tetragonal VPbO3 was studied in PBE, where its largest spin moment on one atom equals 0.925 μB.
Fe9PtPd2 [P4/mmm] (-0.5% biaxial strain in the (001) plane) was studied in MACE-MPA-0 (machine-learned potential), where its volume equals 13.0 Å³ per atom.
Within vdW-DF-cx, ilmenite-type LiNbO3 [R-3] (remark: doubtful: it includes the strain energy of another functional's geometry) is found to have an energy of formation of -2.75 eV per atom. Measurements on LiNbO3 (R3c) find a formation enthalpy of -1338 kJ/mol.
Within PBEsol, HfSiC2 [P3m1] is found to have a volume of 13.0 Å³ per atom.